Calculations on a complex of sulfur on the carbon site and an oxygen interstitial defect in 4H-carborundum [P6$_3$mc] (4H polytype, charge +1, spin 1/2, on the quasi-cubic site of C, about C1 symmetry, nucleus: Si with 1 O at 1.78 Å and 4 C at 1.90 to 1.95 Å, 1.9 Å from the atom with the most spin) with PBEsol on HSE06 geometries (remark: this charge is never the stable one; the isotropic part lacks core polarization) yield an isotropic ²⁹Si hyperfine coupling a of 15.9 MHz and an axial ²⁹Si hyperfine coupling b (A∥ = a + 2b) of -0.67 MHz.